Calculated properties

Formula; Symmetry; System; Functional; Remark; Result
titanium diboride; P6/mmm, #191; Ni_i center; r2SCAN; "not checked against measurements; may not be converged with the cell's size"; impurity formation energy of Ni with μ_Ni = E_bulk(Ni) 7.05 eV
gas-phase dissociation NtBu⁻ → (CH3)2CN + CH3⁻; -; parent molecule: tert-butylnitrene; ωB97M-V//ωB97X-D3(BJ); not checked against measurements; energy change on dissociation at 0 K 0.98 eV
gas-phase dissociation Co(CO)(NO)(CNMe)⁻ → Co(CO)(CNMe) + NO⁻; -; CNMe: methyl isocyanide; ωB97M-V//ωB97X-D3(BJ); "not checked against measurements; the double hybrid and the other functionals disagree; spin-contaminated"; energy change on dissociation at 0 K 2.40 eV
Ru(0001) (clean surface); -; ordered monolayer of the thiol C11H24OS (R-SH → RS* + ½ H2, R = 11-hydroxyundecyl), packing density 5.29 molecules/nm², 1 per supercell; rev-vdW-DF2; "this kind of calculation missed its lab check; such tilts were far too large"; off-normal tilt of the molecular chains 3 deg
a-SiOCN containing 11 at.% H (Si40O40N18C10H14 cell); -; reaction Si-O + NH3 → Si-NH2 + H-O of one molecule with one Si-O bond, site selected as typical, Si–O distance 1.62 Å, first shell of 3 O and 1 N for the attacked Si and 2 Si for the leaving O, Si–O–Si = 120°; transition-state theory on r²SCAN+rVV10; "not checked against measurements; the glass is a bond-switching model; the attacked bond doesn't fully break; no tunnelling or back reaction"; log10 prefactor (s⁻¹, incl. ZPE term, 900 °C) 10.9
NH2NH(ads) on Mo(110); -; -; rev-vdW-DF2; -; "sum of net atomic Bader charges over the adsorbate -0.50 e; adsorption-induced work function change at a coverage of one adsorbate per 1.12 nm² -0.76 eV; maximum harmonic vibrational wavenumber of the adsorbate 3339 cm^-1"
isolated neutral Be–Sb atom pair; -; state: lowest found, energy reference: free atoms; scalar-relativistic Hartree-Fock; not checked against measurements; "potential energy of interaction with the atoms 1.5 Å apart 8.029 eV; potential energy of interaction with the atoms 1.6 Å apart 5.376 eV; potential energy of interaction with the atoms 1.8 Å apart 2.183 eV; potential energy of interaction with the atoms 2 Å apart 0.338 eV; potential energy of interaction with the atoms 2.2 Å apart -0.418 eV"
the gas-phase ion-pair formation e⁻ + Hf(NH2)(NMe2) → Hf(NMe2)⁺ + NH2⁻ + e⁻; -; -; B2GP-PLYP-D3(BJ)//ωB97X-D3(BJ); not checked against measurements; thermochemical threshold at 0 K 9.62 eV
dissociative electron ionisation of an isolated RuClBr3 molecule into RuClBr2⁺, atomic bromine and 2 outgoing electrons; -; -; r²SCAN-D4//ωB97X-D3(BJ); "not checked against measurements; a ground state's spin is unsure"; thermochemical threshold at 0 K 11.13 eV
splitting of surface-bound H2O into adsorbed OH and one hydrogen adatom on the aluminum-terminated (100) face of RuAl precovered with 20.5 oxygen atoms per square nanometer; -; slab cell with a surface area of 1.07 nm²; optB88-vdW//rev-vdW-DF2; "the same calculation in rev-vdW-DF2 missed its lab check on clean surfaces' barriers; the surface itself rearranges; an adsorbed state may be short-lived; the layer rearranges into a higher form than its reference, and a lower one may exist; the layer has a lower arrangement that the search missed; the barrier may be too high, as the path starts above the reactants' lowest state; may include a further rebuilding of the surface"; reverse barrier height, Eb,rev, from products at infinite separation on the surface 4.13 eV
isolated neutral Ti–Tc atom pair; -; state: lowest found, energy reference: free atoms; scalar-relativistic MP2; "not checked against measurements; less sure, as one determinant describes the pair poorly; far from CCSD(T), as second order isn't enough"; "potential energy of interaction with the atoms 1.4 Å apart 2.092 eV; potential energy of interaction with the atoms 1.5 Å apart -3.222 eV; potential energy of interaction with the atoms 1.6 Å apart -6.149 eV; potential energy of interaction with the atoms 1.8 Å apart -6.756 eV"
perovskite SrTiO3 with 1 Zn for Ti and 1 O vacancy in 4 formula units; -; lowest arrangement found, stress-free, space group Cm, pseudocubic axes a ≤ b ≤ c; PBEsol; "not checked against measurements; the cell is polar, so this may be a frozen ferroelectric's response; omits the quantum motion that keeps real SrTiO3 non-polar; includes local shifts around the defects"; ionic polarization P_ion (nominal charges) 20.1 μC/cm2
methylated amorphous SiO2 (a model of SiOCH), with 2.8 Si-CH3 and 1.4 OH per nm²; -; "reaction [CO2]H* + RuO4 → [CO2]ORuO2(OH)* at a full inhibitor layer of HCOOH (bound by HCOOH + OH* → CHO2* + H2O; 1.4 per nm²), less one molecule per cell,, 1.45 nm² cell, gas at 10 Pa"; transition-state theory on HSE06-D3(BJ)//r²SCAN+rVV10; "not checked against measurements; one patch of a glass that a learned potential made; the slab may have a lower form; with estimated vibrations"; "log10(net TOF / s⁻¹) at 150 °C, without competing reactions -2.5; log10(net TOF / s⁻¹) at 250 °C, without competing reactions -2.0; log10(net TOF / s⁻¹) at 350 °C, without competing reactions -1.5"
adsorbed layer of H atoms on Al/Ni-terminated NiAl(110); -; slab cell with a surface area of 0.94 nm²; rev-vdW-DF2; -; "work function at an adsorbate density of 1.1 nm⁻² 4.85 eV; layer-averaged Bader charge of the adsorbates at a surface density of 1.1 nm⁻² -0.42 e; work function at an adsorbate density of 4.3 nm⁻² 4.70 eV; layer-averaged Bader charge of the adsorbates at a surface density of 4.3 nm⁻² -0.41 e; work function at an adsorbate density of 6.4 nm⁻² 4.58 eV; layer-averaged Bader charge of the adsorbates at a surface density of 6.4 nm⁻² -0.42 e"
interstitial B at the Σ3 (112)[1-10] symmetric tilt grain boundary in fluorite CoSi2; -; 0.96 solute atoms per nm²; LAK + Landauer transport; "the same calculation in r2SCAN missed its lab check on pure metals' clean boundaries; may not be converged"; "added area-specific resistance vs. the undoped boundary 0.13 fΩ m²; specific resistance 1.93 fΩ m²; mean electron reflectance 60.9 %; Landauer conductance per unit area 0.3152 ×10¹⁵ S/m²"
second intermediate in the aqueous oxidation of the Ge-Si bond of Ge(SiH3)(OH)2-SiH3 (a cluster model of SiGe) by H2O2; -; "6 further explicit waters, etchant at 1 mol/L, multistep oxidation; at this point: with the bond broken and nothing in its place"; B3LYP-D4/C-PCM; -; d(Ge–Si) for the bond to the leaving group 4.095 Å
As dangling bond (backed by one Al, one Ga and one In) with added F near the interface of Al2O3 on As-terminated In0.5Ga0.5As(001); -; In0.5Ga0.5As side of interface 2 with Al2O3 (lower In0.5Ga0.5As(001) face, As-terminated), distance 0.8 Å; HSE06; "one site in one model; the passivant doesn't stay bonded at the defect; the defect moves or rebonds away from this site"; "total spin moment in charge state -2 0.00 Bohr magnetons; shortest interatomic distance from the F atom to a bonded neighbour, Al, charge state -2 1.775 Å; intrinsic atomic orbital (IAO) partial charge of F in charge state -2 -0.55 e"
amorphous 1:3:6 indium-gallium-zinc oxide; -; "Ga atom (with a share of the trapped electrons; neighbours O at 1.82, 1.85 and 1.91 Å; nearest metal Zn at 2.59 Å; 1.65 Å from the defect) at an O vacancy (charge 0; the missing O was bonded to 2 Ga and 2 Zn; nearest metals Ga at 1.4 Å, Ga at 1.6 Å, Zn at 2.1 Å, Zn at 2.5 Å and Zn at 3.3 Å)"; r2SCAN; "such values missed their lab check; a learned potential made the glass"; "gallium-71 quadrupolar coupling C_Q 15.4 MHz; electric field gradient asymmetry parameter 0.12"
HCHO adsorbed on bare Ir(111); -; coverage 0.98 per nm², reacted: split into CHO (on Ir) and H (on Ir), 1 C-H bond opened; RPBE; "the same calculation in r2SCAN+rVV10 missed its lab check; other products may be lower"; reactive adsorption energy E_ads vs. gas-phase adsorbate (more negative = stronger binding) -0.78 eV
non-crystalline InGaZnO4 formed by cooling at 3 kelvin per picosecond; -; "O atom (bonded to 1 In, 1 Ga and 2 Zn; to 1 Ga and 2 Zn without the defect; 2.81 Å from the defect) at interstitial H (charge -1; as a hydroxyl; nearest metals Ga at 2.6 Å, Ga at 2.6 Å, Zn at 3.1 Å, Zn at 3.1 Å and Zn at 3.2 Å)"; r2SCAN; "not checked against measurements; a learned potential made the glass; metals trap two of the electrons, and in HSE06 such forms are almost never as stable as charge +1; includes a lasting rearrangement of the glass; without the cell's charged background, about 0.2 eV higher per unit of positive charge; with the core hole its sign may differ"; "initial-state contribution to the O 1s binding energy shift from the average over O atoms in the defect-free film -0.09 eV; O 1s binding energy shift without final-state effects, relative to the same atom in the absence of the defect 0.07 eV"
wurtzite aluminum nitride; P63mc, #186; Si_N center, charge +1, spin 1, about Cs symmetry, nucleus: N with 4 Al at 1.88 to 1.91 Å, 3.25 Å from the atom with the most spin; HSE06; -; "¹⁴N principal hyperfine coupling constant (smallest in magnitude) 2.53 MHz; principal component of A(¹⁴N) with the second-largest magnitude 2.56 MHz; largest-magnitude principal component of the nitrogen-14 hyperfine interaction 5.83 MHz; part of the ¹⁴N hyperfine constant a_iso due to core-electron spin polarization -0.98 MHz"
aqueous-phase Si–O bond scission in the SiO2 cluster model Si(OH)2F-OSi(OH)3 by CH3COOH; -; plus 3 explicit H2O, etchant conc. 1 M, proceeding associatively; r²SCAN-D4/SMD//B3LYP-D4; this method missed its lab check; "ΔG(separated reactants → reactant complex) at 25 °C -1.3 kJ mol⁻¹; ΔG_TS1 relative to the sum of the isolated reactants (Si–O bond making, T = 25 °C) 31.4 kJ mol⁻¹; Gibbs energy change from the separated reactants to the first intermediate (adduct) at 25 °C 27.7 kJ mol⁻¹; G_rel of the 2nd TS (H transfer, 25 °C, reference: reactants at infinite separation) 59.9 kJ mol⁻¹; relative Gibbs energy of the adduct INT2 (25 °C, separated reactants as zero) 62.3 kJ mol⁻¹; ΔG(separated reactants → Si-O cleavage TS3) at 25 °C 70.1 kJ mol⁻¹"
PH3 adsorbate on the Al/Rh-terminated RhAl(110) facet; -; -; detailed balance with unit sticking on r²SCAN+rVV10//rev-vdW-DF2; the same calculation in rev-vdW-DF2 missed its lab check on binding energies; "log10 k_des(200 °C) in s⁻¹ -2.7; log10 k_des(300 °C) in s⁻¹ 0.4; log10 k_des(400 °C) in s⁻¹ 2.6"
monoclinic (P21/c) Hf0.5Zr0.5O2 with Ba on 6.25% of the cation sites and compensating vacancies on 3.12% of the O sites; -; clamped to the polar phase's (001) plane at +2% biaxial strain, in its own lowest orientation, one quasi-random Hf15Zr15Ba2O62 cell; r²SCAN+rVV10; -; "density 7.818 g/cm^3; effective frequency of the polar lattice vibrations 336 cm^-1"
orthorhombic (Pca2_1) HfO2(001) ferroelectric capacitor with Mo-terminated MoN(0001) electrodes at zero bias; -; 8 cation monolayers, single-domain state, abrupt contacts to NiAs-type MoN strained onto the film, P defined relative to centrosymmetric cubic fluorite; PBEsol on r²SCAN+rVV10 geometries; "not checked against measurements; the electrode is strained by up to 5.7%"; out-of-plane electric field in the film (negative when opposite to the polarization) 2.4 MV/cm
bare (0001) face of cobalt; -; "reaction Ru(tmm)(CO)3 → C7H5O3Ru* + H* (by C-H scission; Ru(tmm)(CO)3 = tricarbonyl(trimethylenemethane)ruthenium) at a full inhibitor layer of bis(dimethylamino)dimethylsilane (bound by SiMe2(NMe2)2 → SiC6H17N2* + ½ H2; 0.7 per nm²), in-plane cell area 1.47 nm²"; rev-vdW-DF2//r²SCAN+rVV10; not checked against measurements; "ETS − E(separated reactants) -1.71 eV; barrier height measured from the adsorbed state 0.46 eV; increase in TS energy caused by the inhibitor, relative to the uninhibited surface, each at its best site 0.48 eV; adsorbed-product state energy with respect to the isolated reactants -2.17 eV"
gaseous tris(tert-butoxo)bismuth (Bi(OtBu)3); -; "C atom (bonded to 3 H and C; one of 9 alike), isolated, in vacuum"; PBEsol ΔSCF on r²SCAN+rVV10 geometries; its lab check passed, but lacked some of these elements; "C 1s BE (vs. E_vac, one-point calibration to experiment) 290.04 eV; C 1s chemical shift referenced to the carbon atom bonded to 4 H in the free CH4 molecule -0.80 eV"
tungsten; Im-3m, #229; (100) equi-biaxial tensile straining with free Poisson relaxation perpendicular to the plane; r2SCAN; -; "elastic strain energy per atom under a biaxial strain of 0.8% 3.9 meV per atom; elastic strain energy per atom under a biaxial strain of 2% 23.7 meV per atom; elastic strain energy per atom under a biaxial strain of 4% 89.9 meV per atom; elastic strain energy per atom under a biaxial strain of 6% 192.0 meV per atom; elastic strain energy per atom under a biaxial strain of 8% 321.4 meV per atom; elastic strain energy per atom under a biaxial strain of 9% 392.8 meV per atom"
amorphous 1:2:1 indium-gallium-zinc oxide; -; O atom (bonded to 1 Ga and 2 Zn at 1.80 to 1.97 Å), defect-free quenched configuration #2; r²SCAN with semicore states; "such values missed their lab check; a learned potential made the glass; the sign means little, as η is near 1"; nuclear quadrupole coupling constant C_Q of ¹⁷O -4.17 MHz
one Sb atom filling a single Co vacancy 0.9 Å beneath the Co/Si-terminated (100) facet of CoSi; -; Sb moves off-site on relaxation; RPBE on rescaled rev-vdW-DF2 geometries; "the same calculation in rev-vdW-DF2 missed its lab check on pure metals; reference state: metastable, as a structure with a displaced host atom lies over 1 eV lower"; E_seg (vs. equivalent site 4.3 Å deep, negative when this site is preferred) -5.23 eV
Li and V co-doped wurtzite AlN (16.7% and 16.7% of cation sites, respectively); -; 0 GPa, Al32Li8V8N48 quasirandom supercell, single configuration; LDA; "the same calculation in HSE06 missed its lab check; only r2SCAN+rVV10 found the lowest electronic state"; calculated band gap Eg (counting any defect levels) 0.02 eV
reaction SiCl* + H* → HCl* + Si* on Si-terminated tetragonal MoSi2(112) precovered with 7.3 Si per nm²; -; slab cell with a surface area of 1.24 nm²; RPBE//rev-vdW-DF2; "not checked against measurements; the surface itself rearranges; the layer rearranges into a lower form than its reference; the search may have missed a lower arrangement of the layer"; reaction energy relative to isolated adsorbed species, without coadsorbate interactions 1.56 eV